Simulation summary

Be5 Mg1 P4 [P2<sub>1</sub>/c, No. 14] was studied in r²SCAN, where its formation energy per atom equals -0.45 eV atom⁻¹.
F5 Li1 Na4 [Imm2, No. 44] was studied in r²SCAN, where its formation energy per atom equals -2.97 eV atom⁻¹.
Cs1 Li1 Mo1 O4 [Cc, No. 9] was studied in r2SCANh, where its formation energy per atom equals -2.31 eV atom⁻¹.
Within r2SCAN+D4, As1 Au1 Te1 [Pca2<sub>1</sub>, No. 29] is found to have a formation energy per atom of -0.04 eV atom⁻¹.
Within r2SCAN+U, F1 Fe1 O3 Sb1 [Amm2, No. 38] is found to have a formation energy per atom of -1.81 eV atom⁻¹.
Gd1 Hf1 N2 [R-3m, No. 166] was studied in r²SCAN, where its formation energy per atom equals -1.90 eV atom⁻¹.
B1 Nb1 Ni1 [P-62m, No. 189] was studied in r²SCAN, where its formation energy per atom equals -0.55 eV atom⁻¹.
Within r2SCAN+rVV10, Rb2K4SbP [R-3m] is found to have a formation energy per atom of -0.45 eV atom⁻¹.